r2SCAN+U gives Sr2Ti2AsF5 (space group P2_1, No. 4) a mass per unit volume of 4.54 g/cm3, a decomposition energy (negative if stable) of -105 meV/atom and a D(EF) of 0.11 per eV per atom.
HSE06 predicts that Cu2MgIn2S5 (space group Cm, No. 8) has a calculated band gap Eg of 1.3 eV.
r2SCAN+rVV10 predicts that SnGe2Sb (space group P2_1/m, No. 11) has a volume per atom of 28 Å³/atom.
r2SCAN gives Sc2S3 (space group Fddd, No. 70) a bulk elastic modulus of 62 GPa.
r2SCAN+rVV10 gives NbMoMn3P5 (space group P21/m) a heat of formation of -0.7 eV per atom.
r2SCAN+rVV10 predicts that ZnGaSi2P4 (space group C2) has a net magnetization of 0.0 μB per atom.
r2SCAN+rVV10 predicts that Cu2Ga2TaSe5 (space group Cm, No. 8) has a volume per atom of 21 Å³/atom.
r2SCAN gives MnZrF8 (space group Cmmm) a mass per unit volume of 4.05 g/cm3, a decomposition energy (negative if stable) of 100 meV/atom and a cohesion energy of 4.80 eV per atom.